Computed values

* clean tungsten (110) surface, WOCl4 adsorbed on a full inhibitor layer of (dimethylamino)trimethylsilane (bound by SiMe3(NMe2) → SiC5H14N* + ½ H2; 2.0 per nm²), supercell area of 1.48 nm²: r2SCAN+rVV10 shortest adsorbate–surface O–W distance (O of the adsorbate, W of the surface) 2.06 Å, interatomic distance of the closest molecule–surface tungsten–tungsten pair 2.82 Å, precursor W height relative to the top of the undisturbed layer (highest heavy atom) -2.0 Å, total Bader charge of the adsorbed molecule -1.93 e